Compound  Space group  System  Functional  Result
orthorhombic intermetallic RuNiAl2  Cmmm  +3% uniaxial strain along [100]  LDA  near-Fermi-level density of states (DOS, window half-width ≈ 0.2 eV) 0.257 states/eV per atom
Cu4In7Sn  P-43m  on the lattice of Au4In7Sn  LDA  near-Fermi-level density of states (DOS, window half-width ≈ 0.4 eV) 0.379 states/eV per atom